Computed values

At the r2SCAN+rVV10 level, SrTaCN in P4/nmm shows a formation energy of -0.95 eV/atom.
At the r²SCAN level, sodium iron cobalt antimonide (NaFe₆Co₈Sb₂) in P4/mmm shows a formation energy of -0.14 eV/atom.
According to r²SCAN, the Co-Ga compound CoGa₂ in Fddd has a formation energy of -0.04 eV/atom.
At the r²SCAN level, Ca3TeO6 in Ia-3 shows a formation energy of -2.52 eV/atom.
According to r²SCAN, calcium dysprosium oxide (Ca₃Dy₂O₆) in C2/m has a formation energy of -3.44 eV/atom.
According to r²SCAN, the Ti-Ta-Re-Au compound Ti₂TaRe₂Au₂ in I4/mmm has a formation energy of -0.52 eV/atom.
According to r²SCAN, MgPd5Au6 in P-3m1 has a formation energy of -0.24 eV/atom.
At the r2SCAN+rVV10 level, Cs₂Pd₉Pt₄Rh₂Te₃₀ in Cm shows a formation energy of -0.43 eV/atom.
According to r²SCAN, VNiP in Pnma has a formation energy of -0.83 eV/atom.
At the r²SCAN level, hafnium silicide (Hf₃Si₂) in P4/mbm shows a formation energy of -0.84 eV/atom.
At the GGA-PBEsol level, CsBa₆Ru₃Os₂O₁₈ in P3̄m1 shows a formation energy of -1.91 eV/atom.
At the r²SCAN level, thallium zirconium telluride (TlZr₄Te₅) in P6̄m2 shows a formation energy of -0.94 eV/atom.
According to r²SCAN, CsLiMnAs2 in I-4m2 has a formation energy of -0.57 eV/atom.
At the r²SCAN level, cobalt aluminum phosphide (Co₅Al₄P₂) in P3̄m1 shows a formation energy of -0.42 eV/atom.
According to r²SCAN, KNb₁₂C₆O₆ in P3̄1m has a formation energy of -1.44 eV/atom.
According to r²SCAN, LaWO4 in Cmcm (no spin) has a formation energy of -2.96 eV/atom.
According to r²SCAN, Cr5B4 in P42/mmc has a formation energy of -0.33 eV/atom.
At the r²SCAN level, lithium rhodium hydride (Li₄RhH₅) in I4/m shows a formation energy of -0.45 eV/atom.
At the r²SCAN level, tungsten nickel silicide (WNiSi) in Pnma shows a formation energy of -0.35 eV/atom.
According to r²SCAN, the Ti-Ir compound TiIr₂ in Cmmm has a formation energy of -0.86 eV/atom.
According to r²SCAN, strontium tantalum carbide (SrTa₂₆C₂₇) in P3̄m1 has a formation energy of -0.61 eV/atom.
According to r²SCAN, the Tb-Ni-Zn compound TbNiZn in Pnma has a formation energy of -0.46 eV/atom.
According to r2SCAN+rVV10, LiTlBa₂Mg₄Cr₂O₈(PO₄)₄ in R3 has a formation energy of -2.57 eV/atom.
At the r2SCAN+U level, CaLa₂Co₂Si₃O₁₂ in I4₁/acd shows a formation energy of -3.04 eV/atom.
According to HSE, Th₃GeO₈ in I4̄2m has a formation energy of -3.38 eV/atom.
According to r²SCAN, scandium hafnium titanium carbide (Sc₃Hf₂TiC₄) in P3m1 has a formation energy of -0.79 eV/atom.
According to r²SCAN, Y2TaO4(PO4) in I-4m2 has a formation energy of -3.34 eV/atom.
At the r²SCAN level, nickel gallium phosphide (Ni₄GaP) in Pmc2₁ shows a formation energy of -0.41 eV/atom.
According to r²SCAN, yttrium zirconium tantalum carbide (YZr₂Ta₃C₆) in C2/m has a formation energy of -0.80 eV/atom.
According to GGA-PBEsol, LiTi20TaC12O11 in P31m has a formation energy of -1.76 eV/atom.
According to r²SCAN, Ni7Pd3 in C2/m has a formation energy of 0.04 eV/atom.
According to r²SCAN, CsTh6Al7Ge2Si9 in P-6m2 has a formation energy of -0.49 eV/atom.